{"formula": "AcLuS3", "sg": "Pnma", "case": "Br dopant on a S site", "xc": "a hydrogen-like model (on r²SCAN+rVV10's band mass)", "remark": "a hydrogen-like estimate", "defect's deepest level by HSE06, from the nearer band edge [eV]": 0.02, "Br's donor level below the conduction-band bottom, by HSE06 [eV]": 0.02}
{"formula": "cubic V2ZrO7", "sg": "Pa-3", "case": "Mo dopant on a vanadium site", "xc": "the study of a defect in HSE06 (with r²SCAN's lattice and size correction)", "defect's deepest level by HSE06, from the nearer band edge [eV]": 0.48, "dopant donor level below the conduction-band bottom, by HSE06 [eV]": 0.48}
{"formula": "Ga7As3O18", "sg": "P2/m", "case": "Hf dopant on a Ga site", "xc": "a hydrogen-like model (on r²SCAN+rVV10's band mass)", "remark": "a hydrogen-like estimate", "defect's deepest level by HSE06, from the nearer band edge [eV]": 0.03, "Hf's donor level below the conduction-band bottom, by HSE06 [eV]": 0.03}